Al3InO4 in Amm2 was studied in rSCAN (remark: doubtful: the cell and its end members may not have kept one structure), where its energy of mixing from InO and AlO in the I4/mmm structure equals -19.56 meV/atom.